crystal	symmetry	case	functional	remark	result
YNiGa	Pnma	r2SCAN structure, axes b < a < c	r2SCAN	-	Sharvin conductance per unit area through the (111) plane 0.505 ×10¹⁵ S/m²
Ga₃Ni₂	P3̄m1, no. 164	cell and coordinates from the r²SCAN meta-GGA	r2SCAN	-	Sharvin conductance per unit area through the (0001) plane 0.463 ×10¹⁵ S/m²; Sharvin conductance per unit area through the (101̄0) plane 0.609 ×10¹⁵ S/m²; Sharvin conductance per unit area through the (112̄0) plane 0.598 ×10¹⁵ S/m²; Sharvin conductance per unit area through the (101̄1) plane 0.578 ×10¹⁵ S/m²
Lu2CoGa8	P4/mmm	r2SCAN structure	PBEsol	-	Sharvin conductance per unit area through the (001) plane 0.353 ×10¹⁵ S/m²; Sharvin conductance per unit area through the (100) plane 0.624 ×10¹⁵ S/m²; Sharvin conductance per unit area through the (110) plane 0.658 ×10¹⁵ S/m²; Sharvin conductance per unit area through the (101) plane 0.604 ×10¹⁵ S/m²; Sharvin conductance per unit area through the (111) plane 0.641 ×10¹⁵ S/m²
LiRh2Ge	Fm-3m	r2SCAN structure	HSE06	-	Sharvin conductance per unit area through the (001) plane 0.693 ×10¹⁵ S/m²; Sharvin conductance per unit area through the (110) plane 0.671 ×10¹⁵ S/m²; Sharvin conductance per unit area through the (111) plane 0.680 ×10¹⁵ S/m²
delta-Al₃Ni₂	-	cell and coordinates from the r²SCAN meta-GGA	PBEsol	-	Sharvin conductance per unit area through the (0001) plane 0.452 ×10¹⁵ S/m²; Sharvin conductance per unit area through the (101̄0) plane 0.597 ×10¹⁵ S/m²; Sharvin conductance per unit area through the (112̄0) plane 0.590 ×10¹⁵ S/m²; Sharvin conductance per unit area through the (101̄1) plane 0.567 ×10¹⁵ S/m²
Ag₂SrGe₂	I4/mmm, no. 139	cell and coordinates from the r²SCAN meta-GGA	LAK	-	Sharvin conductance per unit area through the (001) plane 0.519 ×10¹⁵ S/m²; Sharvin conductance per unit area through the (100) plane 0.423 ×10¹⁵ S/m²; Sharvin conductance per unit area through the (110) plane 0.429 ×10¹⁵ S/m²; Sharvin conductance per unit area through the (101) plane 0.440 ×10¹⁵ S/m²; Sharvin conductance per unit area through the (111) plane 0.433 ×10¹⁵ S/m²
Al3Ni	Pnma	-	HSE06	not checked against measurements	Sharvin conductance per unit area through the (111) plane 0.491 ×10¹⁵ S/m²; orientation-averaged ballistic conductance per unit area 0.495 ×10¹⁵ S/m²
Al₉FeMg₃Si₅	P6̄2m, no. 189	cell and coordinates from the r²SCAN meta-GGA	r2SCAN	-	Sharvin conductance per unit area through the (0001) plane 0.242 ×10¹⁵ S/m²; Sharvin conductance per unit area through the (101̄0) plane 0.248 ×10¹⁵ S/m²; Sharvin conductance per unit area through the (112̄0) plane 0.252 ×10¹⁵ S/m²; Sharvin conductance per unit area through the (101̄1) plane 0.251 ×10¹⁵ S/m²
Al₃Os₂	I4/mmm, no. 139	cell and coordinates from the r²SCAN meta-GGA	LAK	-	Sharvin conductance per unit area through the (001) plane 0.229 ×10¹⁵ S/m²; Sharvin conductance per unit area through the (100) plane 0.535 ×10¹⁵ S/m²; Sharvin conductance per unit area through the (110) plane 0.555 ×10¹⁵ S/m²; Sharvin conductance per unit area through the (101) plane 0.526 ×10¹⁵ S/m²; Sharvin conductance per unit area through the (111) plane 0.551 ×10¹⁵ S/m²
Nb2C	P-3m1	r2SCAN structure	r2SCAN	the lattice has imaginary phonons at 295 K in one or more functionals	Sharvin conductance per unit area through the (0001) plane 0.318 ×10¹⁵ S/m²; Sharvin conductance per unit area through the (101̄0) plane 0.291 ×10¹⁵ S/m²; Sharvin conductance per unit area through the (112̄0) plane 0.288 ×10¹⁵ S/m²; Sharvin conductance per unit area through the (101̄1) plane 0.305 ×10¹⁵ S/m²
Y3Os8B6	Fmmm	r2SCAN structure, axes a < b < c	r2SCAN	-	Sharvin conductance per unit area through the (111) plane 0.484 ×10¹⁵ S/m²
NiScGe	Pnma, no. 62	r²SCAN geometry, b < a < c setting	r2SCAN	-	Sharvin conductance per unit area through the (111) plane 0.515 ×10¹⁵ S/m²
MoTaN	P4/nmm, no. 129	-	TASK	not checked against measurements; the lattice has imaginary phonons at 295 K in one or more functionals	Sharvin conductance per unit area through the (001) plane 0.203 ×10¹⁵ S/m²; Sharvin conductance per unit area through the (100) plane 0.742 ×10¹⁵ S/m²; Sharvin conductance per unit area through the (110) plane 0.652 ×10¹⁵ S/m²; Sharvin conductance per unit area through the (101) plane 0.693 ×10¹⁵ S/m²; Sharvin conductance per unit area through the (111) plane 0.634 ×10¹⁵ S/m²; orientation-averaged ballistic conductance per unit area 0.569 ×10¹⁵ S/m²
CuS₂ (copper disulfide)	Pa3̄, no. 205	cell and coordinates from the r²SCAN meta-GGA	r2SCAN	-	Sharvin conductance per unit area through the (001) plane 0.544 ×10¹⁵ S/m²; Sharvin conductance per unit area through the (110) plane 0.579 ×10¹⁵ S/m²; Sharvin conductance per unit area through the (111) plane 0.608 ×10¹⁵ S/m²
CaZn2	Imma	r2SCAN structure, axes a < b < c	PBEsol	-	Sharvin conductance per unit area through the (001) plane 0.512 ×10¹⁵ S/m²; Sharvin conductance per unit area through the (100) plane 0.545 ×10¹⁵ S/m²; Sharvin conductance per unit area through the (010) plane 0.494 ×10¹⁵ S/m²; Sharvin conductance per unit area through the (110) plane 0.526 ×10¹⁵ S/m²; Sharvin conductance per unit area through the (101) plane 0.534 ×10¹⁵ S/m²; Sharvin conductance per unit area through the (011) plane 0.502 ×10¹⁵ S/m²
LuB₂C	Pbam, no. 55	at the r2SCAN equilibrium geometry, lattice constants ordered c < a < b	r²SCAN with spin–orbit coupling	-	Sharvin conductance per unit area through the (001) plane 0.522 ×10¹⁵ S/m²; Sharvin conductance per unit area through the (100) plane 0.374 ×10¹⁵ S/m²; Sharvin conductance per unit area through the (010) plane 0.300 ×10¹⁵ S/m²; Sharvin conductance per unit area through the (110) plane 0.370 ×10¹⁵ S/m²; Sharvin conductance per unit area through the (101) plane 0.488 ×10¹⁵ S/m²; Sharvin conductance per unit area through the (011) plane 0.479 ×10¹⁵ S/m²